| formula | space group | case | functional | average distance between the defect N atom and 2 neighboring Ga atoms [Å] | bond length r(F–Ga) in the defect centre [Å] |
|---|---|---|---|---|---|
| monoclinic indium gallium zinc oxide | P2/m | F_O-N_O associate, row-type Ga/Zn arrangement, net charge: 0, defect symmetry: C1 | RPBE at r2SCAN's lattice | 1.880 | 1.938 |